According to RPBE, an individual W adatom on the TiN(111) slab whose next-layer N sites are saturated with adsorbed NH (remark: the same calculation in r2SCAN+rVV10 missed its lab check on barriers; the adatom is metastable, as it's lower once it enters or rearranges the surface; it may sink or react before it hops; it has partly or wholly broken a bond of the surface; an idealized termination) has a minimum activation energy for surface diffusion by hopping of 1.803 eV.

At the HSE06 level, B on Al's site next to Li on Al's site in wurtzite AlN (P63mc) (charge -1, spin 1/2, about C1 symmetry, nucleus: Li with 3 N at 1.94 to 1.97 Å, part of the defect, 2.47 Å from the atom with the most spin) shows a smallest-magnitude principal component of the ⁷Li HFC tensor of -0.09 MHz, an intermediate-magnitude principal component of the ⁷Li HFC tensor of -7.40 MHz and a ⁷Li principal hyperfine coupling constant of largest magnitude of -7.52 MHz.

At the r2SCAN level, InAs (F-43m) with F on 3.12% of the As sites (5.6×10²⁰ cm⁻³) (periodic array of neutral dopants, at the undoped r2SCAN+rVV10 lattice, second-lowest competing form, site symmetry -43m) (remark: not checked against measurements) shows an energy relative to the lowest-energy form with site symmetry mm2 of 0.68 eV, a mean radius R1 of the first coordination shell of F of 2.461 Å and a F displacement from the substitutional site of 0.00 Å.

According to r2SCAN, a Ga atom (with a share of the trapped electrons; neighbours O at 1.87, 1.97 and 2.02 Å; nearest metal Ga at 2.54 Å; 1.78 Å from the defect) at an O vacancy holding one H (charge -1; as H on metal; the missing O was bonded to 2 Ga and 1 Zn; nearest metals Ga at 1.4 Å, Ga at 1.8 Å, Zn at 2.8 Å, Ga at 3.2 Å and Ga at 3.3 Å) in amorphous oxide of Ga and Zn in the atomic ratio 5:1 (remark: a learned potential made the glass; metals trap two of the electrons) has an additional s electron count in the atom's sphere compared with its defect-free value of 0.12.